hybrid DFT (HSE06) run on Cd2Zn4SSe5 in Cm, Al substituting for Zn (site 4 of 4), 1 in 12 finished: calculated largest gap near EF = 1.892 eV, calculated HOMO-LUMO gap = 0.000 eV
WC run on Ti3RhPt2 in P4/mmm finished: electronic DOS in a window of about ±0.2 eV centered on the Fermi energy = 1.135 states/eV per atom
hybrid DFT (HSE06) run on TiMoSi4 in C2/m finished: calculated E_gap = 0.00 eV
rMGGAC run on (110) AuAg4 surface in I4/m, 13.6 Å slab finished: WF = 3.91 eV
hybrid DFT (HSE06) run on (001) WV2O6 surface in P42/mnm, 12.9 Å slab finished: IP = 4.12 eV
SevenNet-0 (machine-learned potential) run on ScInAl6N8 in P3m1, neutral N vacancy (site 4 of 8), 48-atom cell, from the pure elements finished: E_form = 5.36 eV
DFT (r2SCAN) run on Zr2PdCu3In2 in P-4m2, zinc atom occupying an indium lattice site (Zn_In), 1-in-8 replacement finished: substitution energy E_sub = 0.25 eV
DFT (PBEsol) run on Tl2PbI4 in C2/m finished: formation energy per atom = -0.76 eV per atom
hybrid DFT (HSE06) run on scheelite-type barium molybdate in I41/a, platinum atom occupying a molybdenum lattice site (Pt_Mo), 1-in-4 replacement finished: c-axis length = 12.84 angstrom, average distance from the dopant site to its 4 nearest neighbors = 1.829 angstrom, per-atom volume change ΔV/V0 = -0.651 %
GAM run on wurtzite-stannite CZTS, tantalum atom occupying a tin lattice site (Ta_Sn), 1-in-4 replacement (remark: doubtful: it includes the strain energy of another functional's geometry) finished: substitution energy E_sub = 0.37 eV
DFT (r2SCAN) run on (100) Rh3In surface in Pmmn, 9.0 Å slab finished: electronic DOS in a window of about ±0.2 eV centered on the Fermi energy = 1.211 states/eV per atom
optB88-vdW run on CdI2-type SiS2 in P-3m1, C substituting for S, 1 in 48 finished: calculated largest gap near EF = 0.728 eV, calculated HOMO-LUMO gap = 0.728 eV
DFT (r2SCAN) run on (010) AgAuS2 surface in C2/m, 7.2 Å slab finished: calculated E_gap = 0.00 eV
vdW-DF-cx run on InGeTe3 in P-31m (remark: doubtful: the gap is so narrow that the bands may be inverted) finished: reciprocal of the direction-averaged inverse hole effective mass = 0.226 m_0
DFT (r2SCAN) run on (010) Sr2HfTe4 surface in Pbam, 6.6 Å slab finished: γ_surf = 0.52 J m⁻²
DFT (PBEsol) run on TiAgAl5 in Cm finished: volume = 16.3 Å3/atom